Computed values

Task: estimate the optB86b-vdW result for Ru substituting for Ti in tetragonal PbTiO3 (space group P4mm) (1 in 8) (remark: doubtful: it includes the strain energy of another functional's geometry).
Answer: substitutional energy 7.11 eV

Q: What does optB88-vdW give for neutral nitrogen in an interstitial position in Zr6RhAs2 (space group P31m) (27-atom host supercell)?
A: The near-Fermi-level density of states (DOS, window half-width ≈ 0.4 eV) is 0.702 states/eV per atom.

Task: estimate the PBEsol result for the (001) LaAu4 surface (space group I4/mmm) (7.2-Å-thick slab).
Answer: specific surface energy 0.91 J m⁻²

Q: What does r²SCAN+rVV10 give for nickel on the silicon site in SrRhCoSi2 (space group I-4m2) (1/10 substitution)?
A: The near-Fermi-level density of states (DOS, window half-width ≈ 0.4 eV) is 0.490 states/eV per atom.

Task: estimate the rVV10 result for an atomically thin sheet of MnS6F2 (space group C2/m) (1 layer thick) (remark: not the ground state).
Answer: cleaving energy 0.45 J m⁻²

Task: estimate the OFR2 result for Ge substituting for In (site 1 of 2) in Na3InP2 (space group P21/c) (1 in 8) (remark: doubtful: it includes the strain energy of another functional's geometry).
Answer: substitutional energy 1.03 eV

Task: estimate the PBEsol result for KYO2 (space group P63/mmc).
Answer: unit-cell parameter a 3.432 Å and cell length c 12.33 Å

Q: What does PBEsol give for the (100) surface of Hf2Ga2Al (space group Fdd2) (4.7 Å film)?
A: The vacuum work function is 4.17 eV.

Q: What does PBEsol+DMFT give for lithium on the copper site (site 1 of 2) in BaCu3O4 (space group Cmmm) (doped with 8.33% lithium)?
A: The largest long-lived d-shell local moment in the paramagnetic state is 0.642 Bohr magnetons and the max. d-shell μ_inst is 0.914 Bohr magnetons.

Task: estimate the HSE06 result for a neutral vacant hafnium site in a sheet of HfSeHBr (36-atom supercell, referenced to the pure elements).
Answer: formation energy 8.21 eV

Task: estimate the PBEsol result for Y2Sc4Al3InN10 (space group C2/m).
Answer: hole effective mass m_h* harmonically averaged over directions 0.523 m₀ and YSc2In2N5–YSc2Al2N5 mixing energy (C2/m endmembers as reference) 7.554 meV per atom

Q: What does vdW-DF2 give for TbPtP (space group P-6m2)?
A: The net magnetic moment μ is 1.94 μB/atom.

Q: What does PBEsol give for In2Ga3P4As (space group Imm2)?
A: The effective mass of electrons is 0.07 m₀.

Task: estimate the r2SCAN result for neutral interstitial calcium in BaCaZnS3 (space group Cmcm) (36-atom host supercell).
Answer: largest atomic shift in the host crystal 0.541 Å

Task: estimate the r2SCAN result for Al substituting for Si (site 2 of 3) in Si6CGe5 (space group C2) (1 in 24).
Answer: unit-cell parameter a 11.91 Å, unit-cell parameter b 5.352 Å, cell length c 7.554 Å, avg. dopant–NN distance 2.070 Å and relative change in volume per atom 0.411 %

Task: estimate the r²SCAN+D3(BJ)-ATM result for Nb2CSe2 (space group C2/m).
Answer: near-Fermi-level density of states (DOS, window half-width ≈ 0.4 eV) 0.242 states/eV per atom